Calculated properties

PBEsol on r2SCAN+rVV10 geometries run on the 180° domain wall on (010) in polar orthorhombic (Pca21) Hf0.944La0.028Ta0.028O2, with the tetragonal pattern kept and the polar layers in register, one random arrangement of 216 sites (remark: not checked against measurements; a layer may have turned towards the monoclinic phase) finished: domain wall energy = 399 mJ/m²
PBEsol on r2SCAN+rVV10 geometries run on w-Al0.083In0.917N with a 180° domain wall on (11-20), the armchair inversion boundary, one random arrangement of 240 sites (remark: not checked against measurements) finished: domain wall energy = 242 mJ/m², mean ΔE_DW,mig (flat wall, single step) = 213 mJ/m²